Calculated properties

crystal & space group & theory & result \\
\hline
Y3CuO6 & P-1 & r2SCAN+U & maximum phonon frequency ω_max at the Gamma point (no NAC) 636 cm^-1; relative contribution of the strongest band to the total infrared intensity 20 %; IR intensity of the strongest mode 1559 km/mol per formula unit; volume-normalized sum of all IR mode intensities 59.10 km/mol per Å³; wavenumber of the most intense infrared absorption band 336 cm^-1 \\
gamma-selenium dioxide & Pmc21 & r2SCAN+rVV10 & maximum phonon frequency ω_max at the Gamma point (no NAC) 933 cm^-1; position of the strongest Raman peak between 120 and 400 cm⁻¹ 257 cm^-1; scattering efficiency S of the strongest band at Raman shifts from 120 to 400 cm⁻¹ 277.0 10⁻⁹ per cm and steradian; peak area of the strongest Raman mode in the 120–400 cm⁻¹ region normalized to the area of the entire spectrum 10 %; total Raman efficiency S_tot in the 120–400 cm⁻¹ window without LO lines 1270.7 10⁻⁹ per cm and steradian \\